Computed values

Compound & System & Theory & Remark & Oxygen-17 quadrupolar coupling C_Q [MHz] \\
\hline
amorphous InGaZnO4 (cooled at 270 K/ps) & O atom (bonded to 3 In; 2.09 Å from the defect) at an O vacancy holding two H (charge +2; as one H on metal and a hydroxyl; the missing O was bonded to 1 In, 1 Ga and 2 Zn; nearest metals Ga at 1.8 Å, Zn at 2.1 Å, In at 2.3 Å, Zn at 2.5 Å and Zn at 3.3 Å) & LAK on r2SCAN geometries & such values missed their lab check; a learned potential made the glass & 4.03 \\